- rutile stannic oxide, substitutional gold on the tin site, charge -1, spin 1, about D2h symmetry, nucleus: Sn with 6 O at 2.02 to 2.07 Å, 3.72 Å from the atom with the most spin, mean of 4 alike: HSE06 hybrid DFT (remark: the ground state is unsure; the isotropic part lacks core polarization) A(¹¹⁹Sn) principal value (smallest in magnitude) -13.5 MHz, A(¹¹⁹Sn) principal value (middle in magnitude) -14.5 MHz, largest-magnitude principal value of the ¹¹⁹Sn hyperfine tensor -22.2 MHz